According to r2SCAN on HSE06 geometries, a B substitutional on Ga (BGa) in wurtzite gallium nitride (P6₃mc, hexagonal) (charge +1, spin 1/2, about C3v symmetry, nucleus: Ga with 4 N at 1.95 Å, 2.96 Å from the atom with the most spin) (remark: the isotropic part lacks core polarization; in a test radical the isotropic part was over 25% off the all-electron value) has an isotropic hf interaction constant a of ⁶⁹Ga of -6.85 MHz and a b(⁶⁹Ga) (axial hf term, A∥ = a + 2b) of 0.25 MHz.